## ZnCl₂ in R3̄m
rev-vdW-DF2 results
mass density: 3.552 g/cm3
mean NN distance: 2.473 Å
unit-cell edge length a: 3.562 Å
lattice parameter c: 17.39 Å
mean distance between the zinc site and the 6 closest atoms: 2.473 Å
measured: ZnCl2 (tetragonal): density = 2.907 g/cm³

## Sb₂SeTe₂, two-dimensional structure, +0.75% uniaxial strain along a shortest lattice vector
r2SCAN results
remark: doubtful
E_vac − E_CBM: 4.20 eV

## SbAl₂P₃ in P3m1
MACE-MPA-0 (machine-learned potential) results
minimum optical phonon frequency ω_min at the Γ point (imaginary modes negative): 28.61 1/cm

## VSnS4 in P-3m1
rev-vdW-DF2 results
remark: doubtful
near-Fermi-level density of states (DOS, window half-width ≈ 0.2 eV): 0.315 states/eV per atom
spin polarization around the Fermi energy: 89.02 %